Calculated properties

Calculations on BaGa2SeSTe2 (Ama2, orthorhombic) with PET-MAD-S 1.6 (machine-learned potential) yield a transverse elastic wave velocity in the polycrystal of 1.797 km s⁻¹ and a Debye temperature from elastic constants of 187.2 K.
With PET-OMAD-S (machine-learned potential), we obtain for CsLiTeBr5Cl (P1, triclinic) a transverse elastic wave velocity in the polycrystal of 1.121 km s⁻¹ and a Debye temperature from elastic constants of 112.5 K.
Calculations on RuPd3Al4 (Im-3m) with PET-OMAD-S (machine-learned potential) yield a transverse elastic wave velocity in the polycrystal of 2.861 km s⁻¹ and a Debye temperature from elastic constants of 399.1 K.
Calculations on AlGa3Te6 (P1) with PBEsol yield a transverse elastic wave velocity in the polycrystal of 1.806 km s⁻¹ and a Debye temperature from elastic constants of 190.0 K.